crystal; symmetry; functional; result
O₄PuRb₂Y; P2/m, #10; DFT (r2SCAN); net magnetization 0.00 Bohr magnetons per atom
Cl₆Na₂RbU; R3, #146; r²SCAN+U; U local moment 2.72 Bohr magnetons
CaO₆OsTi; C2, #5; DFT (r2SCAN); hole effective mass at 13° from the c* axis 27 m_e
Au₂BaBiSn; P2₁/m, #11; r²SCAN+rVV10; average volume per atom 27.1 Å^3/atom
C₆H₁₃NO₂; P1, #1; r²SCAN+rVV10; "average Bader volume of C 7.6 Å3; average Bader volume of H 5.8 Å3; average Bader volume of O 15.7 Å3; average Bader volume of N 12.0 Å3"
Co₂Rh₃; C2/m, #12; DFT (r2SCAN); "elastic stiffness C44 134 GPa; elastic stiffness C55 84.4 GPa; elastic stiffness C66 89.4 GPa; elastic stiffness C15 18.8 GPa; elastic stiffness C25 15.2 GPa; elastic stiffness C35 -72.8 GPa"
GaPdSc₂; Fm3̄m, #225; DFT (r2SCAN); "free-carrier plasma energy without interband screening 5.47 eV; lowest plasmon energy ħω_pl 13.28 eV; solar-weighted absorptance of an optically thick sample 48 %; daylight transmittance of a 10 nm film 44 %; average interband ε₂ between 800 and 2500 nm 8.3"
AgInMg₃; Pm3̄m, #221; DFT (r2SCAN); "ratio of absorption cross-section to particle volume for a small sphere suspended in water at wavelengths of 400 to 700 nm 7.9 μm²/μm³; ratio of absorption cross-section to particle volume for a small sphere suspended in water at wavelengths of 700 to 1350 nm 1.9 μm²/μm³"